First-principles data

When an ordered monolayer of the alkyne C20H38 (R-C≡CH → RCC* + ½ H2, R = octadecyl) on bare Pt(111) (4.28 molecules per nm², 2 per cell) is calculated with optB88-vdW on rev-vdW-DF2 geometries (remark: not checked against measurements; noisy by about 0.05 eV), the work function of the surface without the monolayer is 5.98 eV.
When an ordered monolayer of the thiol C4H10S (R-SH → RS* + ½ H2, R = butyl) on clean Pd(111) single-crystal surface (Γ = 5.09 molecules nm⁻², 1/cell) is calculated with optB88-vdW on rev-vdW-DF2 geometries (remark: not checked against measurements; r2SCAN+rVV10's magnetism here may be an artefact; noisy by about 0.05 eV), the work function of the surface without the monolayer is 5.59 eV.
We ran optB88-vdW on rev-vdW-DF2 geometries on an ordered monolayer of the carboxylic acid C3H6O2 (R-COOH → RCOO* + ½ H2, R = ethyl) on bare Ir(111) (4.49 molecules per nm², 2 per cell) (remark: not checked against measurements; noisy by about 0.05 eV) and found that its work function of the surface without the monolayer is 5.77 eV.
When an ordered monolayer of the phosphonic acid C6H7O3P (R-PO(OH)2 → RPO3H* + ½ H2, R = phenyl) on bare CoSi2(111), ending in a Si-Co-Si trilayer (Γ = 4.1 molecules nm⁻², 2/cell) is calculated with optB88-vdW on rev-vdW-DF2 geometries (remark: not checked against measurements; noisy by about 0.05 eV), the work function of the surface without the monolayer is 5.32 eV.
We ran rev-vdW-DF2 on an ordered monolayer of the thiol C8H18S (R-SH → RS* + ½ H2, R = octyl) on clean (001) surface of tetragonal, β-Mo$_{2}$N-structured W$_{2}$N (Γ = 5.46 molecules nm⁻², 1/cell) (remark: not checked against measurements) and found that its work function of the surface without the monolayer is 4.23 eV.
We ran optB88-vdW on rev-vdW-DF2 geometries on an ordered monolayer of the carboxylic acid C12H25NO2 (R-COOH → RCOO* + ½ H2, R = 11-aminoundecyl) on clean Ag(111) single-crystal surface (Γ = 3.97 molecules nm⁻², 2/cell) (remark: not checked against measurements; noisy by about 0.05 eV) and found that its work function of the surface without the monolayer is 4.79 eV.
When an ordered monolayer of the carboxylic acid C9H18O2 (R-COOH → RCOO* + ½ H2, R = octyl) on bare θ-TaN(0001), ending in Ta (5.38 molecules per nm², 2 per cell) is calculated with r2SCAN+rVV10 on rev-vdW-DF2 geometries (remark: not checked against measurements), the work function of the surface without the monolayer is 5.24 eV.
We ran optB88-vdW on rev-vdW-DF2 geometries on an ordered monolayer of the thiol C6H5F9S (R-SH → RS* + ½ H2, R = 1H,1H,2H,2H-perfluorohexyl) on unfunctionalized TiN(100) (Γ = 2.8 molecules nm⁻², 1/cell) (remark: not checked against measurements; noisy by about 0.05 eV) and found that its work function of the surface without the monolayer is 3.20 eV.